Simulation summary

r2SCAN+DMFT at 600 K with a fixed double counting gives AsMn [Fm3̄m, no. 225] (double counting: fixed, kelvin: 600) a magnetic-ion contribution to the states at the poorer edge of the DMFT gap (0 if there is no gap or a wide band sets it) of 0.00 %.

HSE06 hybrid DFT predicts that B₂LaO₆Sc [P2₁/m, no. 11] has a computed band gap E_g of 6.0 eV.

r2SCAN meta-GGA gives a (001) slab of O₂Ti [C2/m, no. 12] a surface energy of 0.4 J/m². Experimentally, O2Ti (rutile, P42/mnm) has a mean surface energy of 2.2 J/m² (surface enthalpy).

r2SCAN meta-GGA predicts that C₂GeTaY₂ [P6₃/mmc, no. 194] has a crystallographic density D_x of 7.66 g/cm^3, a ΔE vs. competing phases of 102 meV atom⁻¹, an energy of cohesion of 6.55 eV/atom and a D(E_F) of 0.21 per eV per atom.

r2SCAN meta-GGA predicts that alpha-Bi₂Mo₃O₁₂ has an elastic shear modulus of 29 GPa and a Young's modulus of elasticity of 73 GPa.

r2SCAN meta-GGA gives tetragonal Ge₃Nb₅ a Wulff-shape surface energy Σγ_hkl A_hkl/ΣA_hkl of 2.09 J/m², an area fraction of the dominant facet family in the Wulff shape of 32 %, an equilibrium morphology flatness of 1.17, an elongation ratio of the Wulff shape of 1, a sphericity of the equilibrium crystal shape of 0.97 and a ΔE_f (5 nm particle) of -0.273 eV/atom.

r2SCAN+rVV10 predicts that the point defect Agᵢ in Mg₂₂SnTe₂₄ [P4̄2m, no. 111] has an effective volume of one added silver atom of 13.0 Å^3 and a total magnetic moment of the cell with one extra Ag atom relative to the pristine cell of 0.00 μB.

HSE06 hybrid DFT gives Cd₅Mg₂S₉Zn₂ [C2, no. 5] a computed band gap E_g of 2.8 eV.

r2SCAN meta-GGA gives alpha-Ga2O3 [R-3c] a ΔE_f of -2.1 eV/atom. When Ga2O3 (C2/m) is measured, the formation enthalpy is -1080 kJ/mol, or -2.24 eV/atom (298 K).

the study of a defect (r2SCAN+rVV10, against HSE06's band edges, with one trapped carrier's self-interaction removed) gives P on S's site in Rb5Li4CuMg2Zn3TeS9 [Imm2] a defect formation energy at mid-gap under the most favorable growth conditions of 1.25 eV.

r2SCAN meta-GGA predicts that LuAsO4 [I41/amd] has a ΔE_f of -2.6 eV/atom.

r2SCAN meta-GGA predicts that trigonal BaSi2 [P-3m1] has a net magnetic moment μ of 0.0 μB/atom.

r2SCAN meta-GGA predicts that Cu₃Ir₈Li₄Sb₄Sc₃Sn₆Zr₇ [Pm, no. 6] has a computed band gap E_g of 0.7 eV.

r2SCAN+rVV10 predicts that HgO₆V₂ [P1̄, no. 2] has a ΔE_f of -2.1 eV/atom.

r2SCAN+rVV10 predicts that Se₂Tl [I4̄2d, no. 122] has a ΔE_f of -0.2 eV/atom.

r2SCAN+rVV10 gives BrO₉Pb₂Sb₃ [P3̄, no. 147] a mean atomic volume of 17 Å³ per atom.